DFT results

Calculations on the Ge_2O≡Ge• dangling bond with added OH, near the GeO$_2$/Ge(001) interface (0.8 Å into the Ge from interface 1) with r2SCAN (remark: one site in one model; the site was built around H, so may be tight; a lower structure may be missing; the passivant also bonds to other atoms; its depth differs with its charge; not checked against measurements) yield a binding energy (positive if bound) relative to a free OH radical (charge 0 before and after) of 3.87 eV, a binding energy (positive if bound) relative to a free OH radical (Fermi level at the VBM of Ge) of 3.87 eV, a binding energy (positive if bound) relative to a free OH radical (Fermi level at mid-gap of Ge) of 3.79 eV and a binding energy (positive if bound) relative to a free OH radical (Fermi level at the CBM of Ge) of 3.66 eV.

Calculations on a Si dangling bond (backed by three Si, a centre of the Pb family) with added OH near the interface of SiO2 on Si(001) (model 3) (0.9 Å into the Si from interface 1) with r2SCAN (remark: one site in one model; the site was built around H, so may be tight; a lower structure may be missing; the passivant also bonds to other atoms; its rebonding leaves an atom further out short of a bond; its depth differs with its charge; not checked against measurements) yield a binding energy (positive if bound) relative to a free OH radical (charge +1 before and after) of 3.83 eV.

Calculations on a Si dangling bond (backed by two Si and one Ge, a centre of the Pb family) with added OH near the interface of SiO$_2$ on strained Si$_{0.75}$Ge$_{0.25}$(001), lattice-matched in-plane to Si (0.9 Å into the Si0.75Ge0.25 from interface 1) with r2SCAN (remark: one site in one model; the site was built around H, so may be tight; a lower structure may be missing; includes a wider rearrangement of the stack; not checked against measurements) yield a binding energy (positive if bound) relative to a free OH radical (charge 0 before and after) of 5.00 eV, a binding energy (positive if bound) relative to a free OH radical (Fermi level at the VBM of Si0.75Ge0.25) of 5.00 eV, a binding energy (positive if bound) relative to a free OH radical (Fermi level at mid-gap of Si0.75Ge0.25) of 5.00 eV and a binding energy (positive if bound) relative to a free OH radical (Fermi level at the CBM of Si0.75Ge0.25) of 4.77 eV.

Calculations on a Si dangling bond (backed by two Si and one Ge) with added OH near the interface of SiO2 on Si0.5Ge0.5(001) strained to Si (0.8 Å into the Si0.5Ge0.5 from interface 2) with r2SCAN (remark: one site in one model; the site was built around H, so may be tight; a lower structure may be missing; its depth differs with its charge; not checked against measurements) yield a binding energy (positive if bound) relative to a free OH radical (charge 0 before and after) of 4.56 eV, a binding energy (positive if bound) relative to a free OH radical (Fermi level at the VBM of Si0.5Ge0.5) of 4.56 eV, a binding energy (positive if bound) relative to a free OH radical (Fermi level at mid-gap of Si0.5Ge0.5) of 4.55 eV and a binding energy (positive if bound) relative to a free OH radical (Fermi level at the CBM of Si0.5Ge0.5) of 4.34 eV.